First-principles data

Cu [Fm-3m], migration of a substitutional Fe impurity atom into a neighboring V_Cu, 2.53 Å jump with fractional vector 0, 0.5, 0.5
functional: RPBE
remark: not checked against measurements
energy barrier: 0.65 eV

Ta [Im-3m], migration of a substitutional Zr impurity atom into a neighboring V_Ta, 2.86 Å jump with fractional vector 0.5, 0.5, 0.5
functional: DFT-PBEsol
remark: not checked against measurements
energy barrier: 0.39 eV

Ag [Fm-3m], migration of a substitutional In impurity atom into a neighboring V_Ag, 2.9 Å jump with fractional vector 0, 0.5, 0.5
functional: DFT-PBEsol
remark: not checked against measurements
energy barrier: 0.48 eV

Mo5Si3 [I4/mcm], jump of one host Mo atom into a neighboring Mo vacancy, 2.45 Å jump with fractional vector 0, 0, -0.5, from the 4b Mo site to an equivalent one
functional: RPBE
remark: not checked against measurements
energy barrier: 1.94 eV